Relaxed structures from a DFT study of NiCp(NO) adsorbed on Ni/Si-terminated NiSi(111) precovered with 5.2 Cl per nm²

They can include metastable forms and reference structures, such as a clean host or a free molecule. Learned potentials proposed many of the starting structures, and made any amorphous part.

A slab (Cl6Ni42Si48), relaxed in rev-vdW-DF2 with the first 51 atoms held:
96
Lattice="12.2077 0 0 -3.6401 9.4845 0 0 0 27.5" pbc="T T F"
Si 10.925 0.632 6
Si 5.643 3.794 6
Si 0.36 6.955 6
Ni 10.224 2.833 6.214
Ni 4.942 5.995 6.214
Ni -0.341 9.156 6.214
Si 5.426 0.475 6.349
Si 0.144 3.637 6.349
Si 7.069 6.798 6.349
Si 1.746 1.488 6.425
Si 8.671 4.65 6.425
Si 3.389 7.811 6.425
Ni 3.874 2.291 6.56
Ni -1.409 5.453 6.56
Ni 5.516 8.614 6.56
Si 8.455 1.331 6.774
Si 3.172 4.492 6.774
Si -2.11 7.654 6.774
Ni 6.365 2.25 7.511
Ni 1.083 5.412 7.511
Ni 8.008 8.573 7.511
Ni -0.119 1.743 7.78
Ni 6.806 4.905 7.78
Ni 1.523 8.066 7.78
Si 9.998 2.662 8.517
Si 4.716 5.824 8.517
Si -0.567 8.985 8.517
Ni 2.372 1.702 8.731
Ni 9.297 4.863 8.731
Ni 4.015 8.025 8.731
Si 6.102 0.357 8.942
Si 4.499 2.505 8.866
Si 0.82 3.518 8.942
Si -0.783 5.667 8.866
Si 7.745 6.68 8.942
Si 6.142 8.828 8.866
Ni 8.229 1.16 9.077
Ni 2.947 4.321 9.077
Ni -2.336 7.483 9.077
Si 0.603 0.2 9.291
Si 7.528 3.361 9.291
Si 2.246 6.522 9.291
Ni 10.721 1.119 10.028
Ni 5.438 4.28 10.028
Ni 0.156 7.441 10.028
Ni 4.236 0.612 10.296
Ni -1.046 3.773 10.296
Ni 5.879 6.934 10.296
Si 2.147 1.531 11.033
Si 9.072 4.692 11.033
Si 3.789 7.854 11.033
Ni 8.364 6.905 11.201
Ni 6.718 0.587 11.267
Ni 1.417 3.733 11.252
Si 8.861 1.385 11.418
Si 5.173 2.395 11.412
Si 3.57 4.53 11.404
Si -0.126 5.554 11.443
Si -1.706 7.68 11.429
Si 6.799 8.718 11.455
Ni -3.249 9.471 11.543
Ni 7.317 3.212 11.593
Ni 2.036 6.34 11.568
Si -0.336 2.207 11.776
Si 6.618 5.408 11.774
Si 1.337 8.548 11.761
Ni 4.487 6.315 12.61
Ni -0.828 9.409 12.725
Ni 3.283 2.597 12.806
Ni 9.687 3.124 12.756
Ni -2.013 5.802 12.856
Ni 4.944 8.974 12.856
Si 8.199 6.712 13.549
Ni 5.706 2.489 13.609
Si 1.252 3.414 13.624
Ni 0.509 5.665 13.618
Si 6.56 0.28 13.655
Ni 7.412 8.887 13.657
Si 0.902 0.324 13.851
Ni 6.386 5.061 13.94
Ni 1.187 8.18 13.932
Ni -0.578 1.952 13.953
Si 7.785 3.11 13.99
Si 4.195 4.353 13.954
Si 2.6 6.391 13.957
Si -0.977 7.421 14.117
Si 9.499 1.107 14.226
Si 4.174 0.958 14.273
Si -1.099 4.203 14.275
Si 5.808 7.335 14.261
Cl 7.608 4.343 15.825
Cl -1.634 7.639 16.11
Cl 3.777 1.185 16.302
Cl 9.059 1.153 16.293
Cl -1.233 4.165 16.349
Cl 5.319 7.231 16.286
